[RPBE//r2SCAN+rVV10] clean (110) facet of GaAs, etch step *GaCl2 + Cl2(g) → *GaCl2-Cl + Cl (on 1 As), where Cl is shared with Ga (Cl2 splitting its Cl-Cl bond; once the site has reacted with 2 Cl2), periodic slab with a lateral area of 1.35 nm² (remark: not checked against measurements; a barrierless path may exist; a higher saddle may lie on the way; a lower path may exist; the molecule first splits at other atoms; the saddle covers only a later part of the step; the saddle covers only part of the step): reverse barrier = 0.20 eV